DFT results

1. Ti2WHg (P4/mmm, tetragonal): r²SCAN crystallographic density D_x 11.63 g/cm³, energy above the convex hull of competing phases 13 meV per atom, cohesive energy per atom 4.56 eV/atom, Fermi-level density of states 0.78 per eV per atom
2. Gd8CoAl7O24 (P-1): r²SCAN crystallographic density D_x 7.56 g/cm³, energy above the convex hull of competing phases 1 meV per atom, cohesive energy per atom 6.70 eV/atom
3. Co2AsTe2 (P63/mmc): r²SCAN crystallographic density D_x 7.25 g/cm³, energy above the convex hull of competing phases 33 meV per atom, cohesive energy per atom 3.52 eV/atom, Fermi-level density of states 0.42 per eV per atom
4. LiPd3 (Pm-3m): r²SCAN crystallographic density D_x 9.52 g/cm³, energy above the convex hull of competing phases 38 meV per atom, cohesive energy per atom 3.72 eV/atom, Fermi-level density of states 1.06 per eV per atom